DD-RSH-CAM run on Al2SbAs (P-4m2), interstitial molybdenum atom, ordered alloy finished: distance between Mo and its nearest neighbor Al in the +2 charge state = 2.71 Å, distance between Mo and its nearest neighbor Al in the +1 charge state = 2.64 Å, distance between Mo and its nearest neighbor Al in the 0 charge state = 2.63 Å